Compound & Symmetry & System & Functional & Remark & Result & experiment \\
\hline
titanium dioxide(B) & - & uniaxial ε_[100] = +1%, ε$_⊥$ = 0 & PBEsol & doubtful & hole conductivity effective mass (directional harmonic mean) 3.921 m₀ & unstrained TiO2 (anatase, I41/amd): hole mass 0.8 m_e (298 K) \\
tetragonal PbVO$_3$ & P4/mmm & - & r2SCAN & - & DOS near E$_F$ (about ±0.4 eV) 0.411 states/eV per atom; Hill shear modulus 99.49 GPa; Young's modulus E in the Hill approximation 257.0 GPa; ν (Hill average) 0.292; v$_L$ (polycrystal) 6.192 km/s; polycrystalline transverse sound velocity 3.358 km/s & - \\
tetragonal FeRhCu & P4/nmm & fixed FeRhPd cell & LDA & - & net spin moment 0.88 μB/atom & - \\
trigonal zinc hexafluorozirconate & P-31c & fixed ZnTiF$_6$ cell & SevenNet-0 (machine-learned potential) & - & compression modulus 43 GPa & - \\